Computed values

1. Ga5P4Sb [I-4]: DFT (PBEsol) formation energy -0.33 eV/atom